DFT results

formula; symmetry; functional; remark; calculated electronic band gap [eV]
Ca2 Sc3 Se6; C2/m; AM05; -; 0.00
I6 Mg2 Mn1; P-31m; GW (G₀W₀@r2SCAN); doubtful: the k-points may have missed a band edge, or a crossing of bands; 4.91